Computed values

formula  space group  case  method  result
Al4P3As  I-42m  -1.2% uniaxial strain along [001]  GFN1-xTB (tight binding)  average volume per atom 21.4 Å³/atom
Ir3RhP4S4  R3  -  r²SCAN  average volume per atom 15.2 Å³/atom
SrPdCd4  P-6m2  -  HSE  second-order elastic constant C33 103.8 GPa; second-order elastic constant C44 20.80 GPa; ν (Hill average) 0.321; longitudinal wave speed cL in a polycrystal 3.341 km/s; speed of sound (shear waves, polycrystal) 1.717 km/s; Debye temperature ΘD from the average sound velocity 198.5 K
TiHfNiAu  P4mm  -  r²SCAN  calculated density 12.25 g cm⁻³; mean nearest-neighbour distance 2.686 angstrom; a 3.271 angstrom; lattice parameter c 6.106 angstrom; avg. NN distance at the Hf site (14 neighbors) 2.976 angstrom